Q: What does r2SCAN give for a Zn atom (bonded to 4 O; 3.82 Å from the defect) at an O vacancy (charge +2; the missing O was bonded to 1 In, 1 Ga and 2 Zn; nearest metals Zn at 1.9 Å, Ga at 2.4 Å, Zn at 2.5 Å, In at 2.6 Å and Ga at 3.4 Å) in amorphous InGaZnO4 (remark: not checked against measurements; a learned potential made the glass; includes a lasting rearrangement of the glass; without the cell's charged background, about 0.2 eV higher per unit of positive charge; with the core hole its sign may differ)?
A: The Zn 1s binding energy shift without final-state effects, relative to the Zn average in the defect-free film is 0.14 eV and the Zn 1s binding energy shift in the initial-state approximation, relative to the same atom without the defect is -0.16 eV.

Task: estimate the r2SCAN result for a Zn atom (bonded to 4 O; 3.99 Å from the defect) at interstitial H (charge -1; as H on metal; nearest metals Zn at 1.6 Å, In at 2.1 Å, Ga at 2.4 Å, Ga at 3.1 Å and Ga at 3.2 Å) in amorphous In-Ga-Zn-O (In:Ga:Zn = 1:3:2) (remark: not checked against measurements; a learned potential made the glass; usually not the lowest form at this charge; includes a lasting rearrangement of the glass; without the cell's charged background, about 0.2 eV higher per unit of positive charge; with the core hole its sign may differ).
Answer: Zn 1s binding energy shift without final-state effects, relative to the Zn average in the defect-free film 0.18 eV and Zn 1s binding energy shift in the initial-state approximation, relative to the same atom without the defect 0.00 eV

Q: What does r2SCAN give for a Zn atom (bonded to 4 O; 3.57 Å from the defect) at interstitial H (charge -1; as a hydroxyl; nearest metals Zn at 2.4 Å, Zn at 2.5 Å, In at 2.7 Å, Zn at 2.8 Å and Zn at 3.3 Å) in amorphous In-Ga-Zn-O (In:Ga:Zn = 1:1:2) (remark: not checked against measurements; a learned potential made the glass; metals trap two of the electrons, and in HSE06 such forms are almost never as stable as charge +1; includes a lasting rearrangement of the glass; without the cell's charged background, about 0.2 eV higher per unit of positive charge; with the core hole its sign may differ)?
A: The Zn 1s binding energy shift without final-state effects, relative to the Zn average in the defect-free film is -0.25 eV and the Zn 1s binding energy shift in the initial-state approximation, relative to the same atom without the defect is 0.30 eV.

Task: estimate the r2SCAN result for a Zn atom (bonded to 4 O; 2.53 Å from the defect) at interstitial H (charge -1; as a hydroxyl; nearest metals Zn at 2.5 Å, Ga at 2.8 Å, In at 2.8 Å, In at 3.0 Å and In at 3.0 Å) in amorphous In-Ga-Zn-O (In:Ga:Zn = 2:1:1) (remark: not checked against measurements; a learned potential made the glass; it may ionize in a larger cell; metals trap two of the electrons, and in HSE06 such forms are almost never as stable as charge +1; without the cell's charged background, about 0.2 eV higher per unit of positive charge; with the core hole its sign may differ).
Answer: Zn 1s binding energy shift without final-state effects, relative to the Zn average in the defect-free film 0.22 eV and Zn 1s binding energy shift in the initial-state approximation, relative to the same atom without the defect 0.01 eV

Task: estimate the r2SCAN result for a Zn atom (bonded to 4 O; 2.74 Å from the defect) at interstitial H (charge +1; as a hydroxyl; nearest metals Zn at 2.1 Å, Zn at 2.4 Å, In at 2.6 Å, In at 2.7 Å and Zn at 2.7 Å) in amorphous In-Zn mixed oxide with a molar In-to-Zn ratio of 1:3 (remark: not checked against measurements; a learned potential made the glass; includes a lasting rearrangement of the glass; without the cell's charged background, about 0.2 eV higher per unit of positive charge; with the core hole its sign may differ).
Answer: Zn 1s binding energy shift without final-state effects, relative to the Zn average in the defect-free film 0.06 eV and Zn 1s binding energy shift in the initial-state approximation, relative to the same atom without the defect 0.01 eV

Q: What does r2SCAN give for a Zn atom (bonded to 4 O and 1 H; to 4 O without the defect; 2.04 Å from the defect) at an O vacancy holding one H (charge -1; as H on metal; the missing O was bonded to 1 In and 3 Zn; nearest metals Ga at 1.5 Å, In at 1.8 Å, Zn at 2.5 Å, Zn at 2.6 Å and Zn at 3.3 Å) in amorphous In-Ga-Zn-O (In:Ga:Zn = 1:1:4) (remark: not checked against measurements; a learned potential made the glass; metals trap two of the electrons, and in HSE06 such forms are almost never as stable as charge +1; without the cell's charged background, about 0.2 eV higher per unit of positive charge; with the core hole its sign may differ)?
A: The Zn 1s binding energy shift without final-state effects, relative to the Zn average in the defect-free film is -0.17 eV and the Zn 1s binding energy shift in the initial-state approximation, relative to the same atom without the defect is 0.35 eV.

Q: What does r2SCAN give for a Zn atom (neighbours O at 1.89, 1.97, 2.04 and 2.11 Å; nearest metal Ga at 2.84 Å) in amorphous In-Ga-Zn-O (In:Ga:Zn = 4:2:3) (pristine, quenched model 5) (remark: not checked against measurements; a learned potential made the glass)?
A: The Zn 1s binding energy shift without final-state effects, relative to the Zn average in the defect-free film is 0.72 eV.